AuCu3-type Pd3Mg | RPBE (remark: not checked against measurements) | ballistic conductance per unit area across the (001) plane: 0.852 ×10¹⁵ S/m² | ballistic conductance per unit area across the (110) plane: 0.895 ×10¹⁵ S/m² | ballistic conductance per unit area across the (111) plane: 0.902 ×10¹⁵ S/m² | average Sharvin conductance per unit area over all plane orientations: 0.884 ×10¹⁵ S/m²
C40 TaSi2 (P6222) | r2SCAN (remark: not checked against measurements) | ballistic conductance per unit area across the (0001) plane: 0.342 ×10¹⁵ S/m² | ballistic conductance per unit area across the (10-10) plane: 0.363 ×10¹⁵ S/m² | ballistic conductance per unit area across the (11-20) plane: 0.379 ×10¹⁵ S/m² | ballistic conductance per unit area across the (10-11) plane: 0.388 ×10¹⁵ S/m² | average Sharvin conductance per unit area over all plane orientations: 0.380 ×10¹⁵ S/m²
B19 MoIr (Pmma), r2SCAN structure, axes b < a < c | r2SCAN + spin-orbit coupling | ballistic conductance per unit area across the (001) plane: 0.867 ×10¹⁵ S/m² | ballistic conductance per unit area across the (100) plane: 0.966 ×10¹⁵ S/m² | ballistic conductance per unit area across the (010) plane: 1.10 ×10¹⁵ S/m² | ballistic conductance per unit area across the (110) plane: 1.10 ×10¹⁵ S/m² | ballistic conductance per unit area across the (101) plane: 0.969 ×10¹⁵ S/m² | ballistic conductance per unit area across the (011) plane: 1.06 ×10¹⁵ S/m²
Be5Pd (F-43m), r2SCAN lattice parameters and atomic positions | HSE06 | ballistic conductance per unit area across the (001) plane: 0.296 ×10¹⁵ S/m² | ballistic conductance per unit area across the (110) plane: 0.287 ×10¹⁵ S/m² | ballistic conductance per unit area across the (111) plane: 0.285 ×10¹⁵ S/m²
Pd3P (Pnma), r2SCAN-relaxed structure, c < a < b | r2SCAN + spin-orbit coupling | ballistic conductance per unit area across the (111) plane: 0.419 ×10¹⁵ S/m²
L12 Rh3Zr (Pm-3m), r2SCAN lattice parameters and atomic positions | r2SCAN | ballistic conductance per unit area across the (001) plane: 0.987 ×10¹⁵ S/m² | ballistic conductance per unit area across the (110) plane: 1.01 ×10¹⁵ S/m² | ballistic conductance per unit area across the (111) plane: 1.05 ×10¹⁵ S/m²
stage-1 RbC8, r2SCAN-relaxed structure, a < b < c | r2SCAN | ballistic conductance per unit area across the (111) plane: 0.406 ×10¹⁵ S/m²
Rh7B3 (P63mc), r2SCAN lattice parameters and atomic positions | r2SCAN | ballistic conductance per unit area across the (0001) plane: 0.470 ×10¹⁵ S/m² | ballistic conductance per unit area across the (10-10) plane: 0.523 ×10¹⁵ S/m² | ballistic conductance per unit area across the (11-20) plane: 0.522 ×10¹⁵ S/m² | ballistic conductance per unit area across the (10-11) plane: 0.516 ×10¹⁵ S/m²
PdTiGe (Pnma), r²SCAN meta-GGA geometry, axes labelled c, a, b from longest to shortest | r2SCAN (remark: its Fermi surface is small, so slight doping could change this greatly) | ballistic conductance per unit area across the (111) plane: 0.0507 ×10¹⁵ S/m²
BaRh2P2 (I4/mmm), r2SCAN structure | r2SCAN | ballistic conductance per unit area across the (001) plane: 0.428 ×10¹⁵ S/m² | ballistic conductance per unit area across the (100) plane: 0.562 ×10¹⁵ S/m² | ballistic conductance per unit area across the (110) plane: 0.601 ×10¹⁵ S/m² | ballistic conductance per unit area across the (101) plane: 0.562 ×10¹⁵ S/m² | ballistic conductance per unit area across the (111) plane: 0.599 ×10¹⁵ S/m²
TiRuSi (Pnma), r2SCAN structure, axes b < a < c | PBEsol | ballistic conductance per unit area across the (111) plane: 0.149 ×10¹⁵ S/m²
fluorite-type LuH2 (Fm-3m), r2SCAN structure | HSE06 | ballistic conductance per unit area across the (001) plane: 0.496 ×10¹⁵ S/m² | ballistic conductance per unit area across the (110) plane: 0.535 ×10¹⁵ S/m² | ballistic conductance per unit area across the (111) plane: 0.567 ×10¹⁵ S/m²
C14 Os2Y, r2SCAN lattice parameters and atomic positions | r2SCAN | ballistic conductance per unit area across the (0001) plane: 0.804 ×10¹⁵ S/m² | ballistic conductance per unit area across the (10-10) plane: 0.602 ×10¹⁵ S/m² | ballistic conductance per unit area across the (11-20) plane: 0.611 ×10¹⁵ S/m² | ballistic conductance per unit area across the (10-11) plane: 0.701 ×10¹⁵ S/m²
IrGe4 (P3121), r2SCAN lattice parameters and atomic positions | PBEsol | ballistic conductance per unit area across the (0001) plane: 0.280 ×10¹⁵ S/m² | ballistic conductance per unit area across the (10-10) plane: 0.158 ×10¹⁵ S/m² | ballistic conductance per unit area across the (11-20) plane: 0.156 ×10¹⁵ S/m² | ballistic conductance per unit area across the (10-11) plane: 0.211 ×10¹⁵ S/m²
CdPd5P (P4/mmm), r2SCAN lattice parameters and atomic positions | HSE06 | ballistic conductance per unit area across the (001) plane: 0.478 ×10¹⁵ S/m² | ballistic conductance per unit area across the (100) plane: 0.399 ×10¹⁵ S/m² | ballistic conductance per unit area across the (110) plane: 0.434 ×10¹⁵ S/m² | ballistic conductance per unit area across the (101) plane: 0.450 ×10¹⁵ S/m² | ballistic conductance per unit area across the (111) plane: 0.456 ×10¹⁵ S/m²
Be12Co (I4/mmm), r2SCAN lattice parameters and atomic positions | HSE06 | ballistic conductance per unit area across the (001) plane: 0.355 ×10¹⁵ S/m² | ballistic conductance per unit area across the (100) plane: 0.356 ×10¹⁵ S/m² | ballistic conductance per unit area across the (110) plane: 0.344 ×10¹⁵ S/m² | ballistic conductance per unit area across the (101) plane: 0.370 ×10¹⁵ S/m² | ballistic conductance per unit area across the (111) plane: 0.374 ×10¹⁵ S/m²